Formula, Space group, System, Theory, Remark, Result
C15 NbCr2, Fd-3m, at 4.5 GPa, GGA-PBEsol, -, density of states within about 0.2 eV of the Fermi level 1.161 states/eV per atom
Ti5C4O, "R-3m, no. 166", -, r2SCAN+D3(BJ), -, density of states within about 0.2 eV of the Fermi level 0.387 states/eV per atom
trichromium dicarbide (Cr3C2), "P4/mbm, no. 127", (110) in-plane biaxial strain of +0.5%, r²SCAN, -, strain normal to the (110) plane -0.440 %
RhMn3Ag2, "Amm2, no. 38", -, r2SCAN+rVV10, not the ground state; doubtful: it includes the strain energy of another functional's geometry, formation energy 0.0 eV/atom
CuS2O7, P-1, -, GGA-PBEsol, -, volume 14 Å³/atom
Mg5Ir6Al, Immm, -, GGA-PBEsol, -, volume 14 Å³/atom
MgHg2S3, "Cc, no. 9", -2.4% strain applied along the [010] axis, HSE, -, computed band gap 1.6 eV
LaAgZn2, "Fm-3m, no. 225", -, GGA-PBEsol, -, reflectance at 589 nm 63.65 %; refractive index at 589 nm 2.361; extinction coefficient at 589 nm 3.833; refractive index at 193 nm 1.296; extinction coefficient at 193 nm 2.168
Ag7Ga, "Fmmm, no. 69", -, HSE, -, computed band gap 0.0 eV
La4PdO7, C2/m, +1% uniaxial strain along [001], PET-OMAD-S (machine-learned potential), -, "energy relative to the unstrained cell 0.508 meV/atom; uniaxial stress, positive in tension 0.602 GPa"
YCoAlGa, Cmc21, -, AM05, doubtful: it includes the strain energy of another functional's geometry, formation energy -0.6 eV/atom
Sc3SbO3, "C2/m, no. 12", -, HSE, -, computed band gap 0.0 eV